Computed values

Ni3ZnN (space group Pm-3m)
functional: r2SCAN
crystal density: 8.21 g/cm^3
energy above the convex hull of competing phases: -8 meV atom⁻¹
E_coh per atom: 4.22 eV/atom
DOS at the Fermi level: 0.48 per eV per atom

tetragonal LuSi2 (space group I4/mmm)
functional: r2SCAN
crystal density: 7.13 g/cm^3
energy above the convex hull of competing phases: 346 meV atom⁻¹
E_coh per atom: 4.78 eV/atom
DOS at the Fermi level: 0.58 per eV per atom
lab value: LuSi2 (phase not stated): density = 7.8 g/cm³ (X-ray)

orthorhombic CoHfZn (space group Cmcm)
functional: r2SCAN
crystal density: 11.32 g/cm^3
energy above the convex hull of competing phases: -7 meV atom⁻¹
E_coh per atom: 4.49 eV/atom
DOS at the Fermi level: 0.46 per eV per atom

Ba4Ir2O9 (space group P321)
functional: r2SCAN
crystal density: 7.15 g/cm^3
energy above the convex hull of competing phases: 0 meV atom⁻¹
E_coh per atom: 5.30 eV/atom

orthorhombic Sb2Se3
functional: r2SCAN+rVV10
crystal density: 5.74 g/cm^3
energy above the convex hull of competing phases: -51 meV atom⁻¹
E_coh per atom: 3.03 eV/atom
lab value: density = 5.81 g/cm³ (orthorhombic, 298 K), cohesive energy = 2.82 eV per atom (heats of formation)

orthorhombic Cu2Mg5Sr (space group Immm)
functional: r2SCAN
crystal density: 3.08 g/cm^3
energy above the convex hull of competing phases: 45 meV atom⁻¹
DOS at the Fermi level: 0.52 per eV per atom

Cs3Sr2Br7 (space group I4/mmm)
functional: r2SCAN
crystal density: 3.55 g/cm^3
energy above the convex hull of competing phases: 19 meV atom⁻¹
E_coh per atom: 3.48 eV/atom

chalcopyrite AgInSe2 (space group I-42d)
functional: r2SCAN+rVV10
crystal density: 5.73 g/cm^3
energy above the convex hull of competing phases: -18 meV atom⁻¹
E_coh per atom: 3.30 eV/atom
lab value: density = 5.82 g/cm³ (chalcopyrite, 298 K), cohesive energy = 3.122 eV per atom (mass spectrometry)

tetragonal In3Rh4Sc (space group I4/mmm)
functional: r2SCAN
crystal density: 10.14 g/cm^3
energy above the convex hull of competing phases: 0 meV atom⁻¹
E_coh per atom: 4.85 eV/atom
DOS at the Fermi level: 0.38 per eV per atom

monoclinic BiO4Sc (space group P2/c)
functional: r2SCAN+rVV10
crystal density: 7.04 g/cm^3
energy above the convex hull of competing phases: 18 meV atom⁻¹
E_coh per atom: 5.23 eV/atom

CeIrIn2 (space group Cmcm)
functional: r2SCAN
crystal density: 10.23 g/cm^3
energy above the convex hull of competing phases: -2 meV atom⁻¹
E_coh per atom: 4.64 eV/atom
DOS at the Fermi level: 0.66 per eV per atom

orthorhombic CdGeN2 (space group Pmc21)
functional: r2SCAN
crystal density: 6.75 g/cm^3
energy above the convex hull of competing phases: 55 meV atom⁻¹
E_coh per atom: 3.68 eV/atom

hexagonal Ru3W (space group P63/mmc)
functional: r2SCAN
crystal density: 14.39 g/cm^3
energy above the convex hull of competing phases: -3 meV atom⁻¹
E_coh per atom: 6.76 eV/atom
DOS at the Fermi level: 1.00 per eV per atom

paramelaconite (Cu4O3)
functional: PBEsol
crystal density: 6.12 g/cm^3
energy above the convex hull of competing phases: 24 meV atom⁻¹
DOS at the Fermi level: 0.17 per eV per atom
lab value: density = 6.04 g/cm³ (paramelaconite, tetragonal)

Hf15VO32 (space group Cm)
functional: HSEsol
crystal density: 11.65 g/cm^3
energy above the convex hull of competing phases: 119 meV atom⁻¹

MgCdTe2 (space group R3m)
functional: r2SCAN
crystal density: 4.71 g/cm^3
energy above the convex hull of competing phases: 2 meV atom⁻¹
E_coh per atom: 2.64 eV/atom

monoclinic Ba2O8Sn3 (space group C2/m)
functional: r2SCAN
crystal density: 5.98 g/cm^3
energy above the convex hull of competing phases: 46 meV atom⁻¹
E_coh per atom: 5.09 eV/atom

cubic Laves phase Al2Sc
functional: r2SCAN
crystal density: 3.05 g/cm^3
energy above the convex hull of competing phases: -52 meV atom⁻¹
E_coh per atom: 4.27 eV/atom
DOS at the Fermi level: 0.57 per eV per atom
lab value: density = 3.017 g/cm³ (X-ray density)

ScAlO3 (space group R-3)
functional: r2SCAN
crystal density: 3.97 g/cm^3
energy above the convex hull of competing phases: 70 meV atom⁻¹
E_coh per atom: 6.74 eV/atom
lab value: ScAlO3 (perovskite, Pnma): density = 4.28 g/cm³

Ag3Hg2In3Te8 (space group P-4)
functional: r2SCAN
crystal density: 6.30 g/cm^3
energy above the convex hull of competing phases: 2 meV atom⁻¹
E_coh per atom: 2.51 eV/atom

shannonite CO4Pb2
functional: r2SCAN+rVV10
crystal density: 7.69 g/cm^3
energy above the convex hull of competing phases: -15 meV atom⁻¹
E_coh per atom: 5.09 eV/atom

In3Se (space group R-3m)
functional: r2SCAN+rVV10
crystal density: 6.73 g/cm^3
energy above the convex hull of competing phases: 50 meV atom⁻¹
E_coh per atom: 2.94 eV/atom
DOS at the Fermi level: 0.35 per eV per atom

TlCuSe2 (space group I-42d)
functional: r2SCAN
crystal density: 6.88 g/cm^3
energy above the convex hull of competing phases: -1 meV atom⁻¹
E_coh per atom: 3.06 eV/atom
DOS at the Fermi level: 0.03 per eV per atom
lab value: density = 7.11 g/cm³ (chalcopyrite, L.T.)

tetragonal Ga2GeTe (space group I-42d)
functional: r2SCAN
crystal density: 5.32 g/cm^3
energy above the convex hull of competing phases: -19 meV atom⁻¹
E_coh per atom: 3.20 eV/atom

orthorhombic B4Fe2Mo (space group Immm)
functional: r2SCAN
crystal density: 7.11 g/cm^3
energy above the convex hull of competing phases: 30 meV atom⁻¹
E_coh per atom: 5.99 eV/atom
DOS at the Fermi level: 0.31 per eV per atom

triclinic Cd15Cu32O64Pd (space group P1)
functional: r2SCAN+U
crystal density: 6.76 g/cm^3
energy above the convex hull of competing phases: 20 meV atom⁻¹
DOS at the Fermi level: 0.06 per eV per atom

tetragonal AlInSb2 (space group P-4m2)
functional: r2SCAN
crystal density: 4.98 g/cm^3
energy above the convex hull of competing phases: 9 meV atom⁻¹
E_coh per atom: 3.01 eV/atom

hexagonal As7Cu9Mn3Pr2 (space group P-6)
functional: r2SCAN
crystal density: 7.57 g/cm^3
energy above the convex hull of competing phases: 31 meV atom⁻¹
DOS at the Fermi level: 0.08 per eV per atom

monoclinic Ag2Al2Se3Te (space group C2)
functional: r2SCAN+rVV10
crystal density: 5.13 g/cm^3
energy above the convex hull of competing phases: 29 meV atom⁻¹
E_coh per atom: 3.68 eV/atom

tetragonal Al3CuLa (space group I4mm)
functional: r2SCAN
crystal density: 4.80 g/cm^3
energy above the convex hull of competing phases: -31 meV atom⁻¹
E_coh per atom: 4.23 eV/atom
DOS at the Fermi level: 0.27 per eV per atom

orthorhombic Ge4Nb5 (space group Pnma)
functional: r2SCAN
crystal density: 8.32 g/cm^3
energy above the convex hull of competing phases: 49 meV atom⁻¹
E_coh per atom: 5.75 eV/atom
DOS at the Fermi level: 0.57 per eV per atom

tetragonal GeTi2 (space group I4/mmm)
functional: r2SCAN+rVV10
crystal density: 5.77 g/cm^3
energy above the convex hull of competing phases: 24 meV atom⁻¹
E_coh per atom: 5.30 eV/atom
DOS at the Fermi level: 0.68 per eV per atom